Computed values

TASK predicts that Mg4TiIn (space group Amm2) has an electronic density of states near the Fermi level (within about 0.4 eV) of 0.458 states/eV per atom, a spin polarisation in the vicinity of the Fermi level of 17.57 % and a maximum spin magnetic moment on a single atom of 1.794 μ_B. r²SCAN gives a neutral vacancy on the barium sublattice in Ba2LuIrO6 (space group Fm-3m) (30-atom cell) an electronic density of states near the Fermi level (within about 0.4 eV) of 0.204 states/eV per atom, a spin polarisation in the vicinity of the Fermi level of -77.77 %, a net spin magnetisation per cell of 8 μ_B and a maximum spin magnetic moment on a single atom of 1.195 μ_B. r²SCAN predicts that Ni9GeSb2 (space group P4/mmm) has an electronic density of states near the Fermi level (within about 0.4 eV) of 0.684 states/eV per atom. r2SCAN+SOC predicts that a neutral vacancy on the lanthanum sublattice in La2Pd6Zn (space group P-3m1) (27-atom cell) has an electronic density of states near the Fermi level (within about 0.4 eV) of 0.346 states/eV per atom. GGA-PBEsol predicts that a neutral phosphorus interstitial in Hf4Bi2AsP (space group P-3m1) (32-atom cell) has an electronic density of states near the Fermi level (within about 0.4 eV) of 0.343 states/eV per atom. r²SCAN predicts that a phosphorus substitutional on selenium (site 1 of 5) in Nb2W2S3Se5 (space group Pm) (1 in 10) has an electronic density of states near the Fermi level (within about 0.4 eV) of 0.419 states/eV per atom. OFR2 gives a neutral C interstitial in Ti6Ga2C (space group P4/mmm) (36-atom cell) an electronic density of states near the Fermi level (within about 0.4 eV) of 0.872 states/eV per atom. LDA predicts that F substituting for O (6-fold site) in Ca6TaO8 (space group I4/mmm) (1 in 16) has an electronic density of states near the Fermi level (within about 0.4 eV) of 0.320 states/eV per atom. r²SCAN gives a nitrogen substitutional on oxygen (next to 1 Ru) in layered perovskite SRO214 (1 in 20) an electronic density of states near the Fermi level (within about 0.4 eV) of 0.508 states/eV per atom. GGA-PBEsol gives SrCa5Ag6 (space group P2/m) an electronic density of states near the Fermi level (within about 0.4 eV) of 0.673 states/eV per atom. vdW-DF-C09 predicts that a zinc substitutional on nickel in MgScNi4 (space group F-43m) (1 in 16) has an electronic density of states near the Fermi level (within about 0.4 eV) of 0.782 states/eV per atom. HSE predicts that a mercury substitutional on silver (site 1 of 2) in Ag3F8 (space group P21/c) (16.7% Hg) has an electronic density of states near the Fermi level (within about 0.4 eV) of 0.110 states/eV per atom. GGA-PBEsol predicts that a nitrogen substitutional on oxygen in CaCo3V4O12 (space group Im-3) (1 in 24) has an electronic density of states near the Fermi level (within about 0.4 eV) of 0.800 states/eV per atom, a spin polarisation in the vicinity of the Fermi level of -25.61 %, a net spin magnetisation per cell of 14.66 μ_B and a maximum spin magnetic moment on a single atom of 1.322 μ_B. HSE gives a neutral Mo-on-Pd antisite in MoPd4 (space group I4/m) (30-atom cell) an electronic density of states near the Fermi level (within about 0.4 eV) of 0.573 states/eV per atom. LDA predicts that a palladium substitutional on copper (6-fold site) in ScCu5 (space group P6/mmm) (10% Pd) has an electronic density of states near the Fermi level (within about 0.4 eV) of 0.520 states/eV per atom. HSE12s predicts that a neutral vacancy on the copper sublattice in GdAgCu4 (space group F-43m) (24-atom cell) has an electronic density of states near the Fermi level (within about 0.4 eV) of 0.351 states/eV per atom, a spin polarisation in the vicinity of the Fermi level of -13.44 %, a net spin magnetisation per cell of 30.04 μ_B and a maximum spin magnetic moment on a single atom of 7.189 μ_B.